DFT results

Formula, Case, Theory, Remark, E_vac − EF [eV], Minimum first-layer–substrate Zr distance [Å], "Surface-layer spin moment per atom, magnitude, from Hirshfeld analysis [μ_B]", "top-layer d-band center, εd − EF [eV]"
coherently strained Ir on Zr(0001), 3-ML overlayer, r2SCAN+rVV10, the slab's magnetism may be an artefact, 4.91, 2.69, 1.13, -1.91